Simulation summary

Q: What does r2SCAN molecular dynamics give for a knocked-on indium atom in GaInAs$_2$ (CuAu-ordered zinc blende structure, bonded to 4 As, 144-atom cell at 0 K, kicked along [0.59 -0.24 1], 47° from pointing at a bonded neighbour, on a line that passes 1.1 Å from the As atom 4.7 Å ahead, one trajectory after a recoil of 13.1 eV)?
A: The closest Ga-In approach in the cell is 2.42 Å and the closest In-In approach in the cell is 3.11 Å.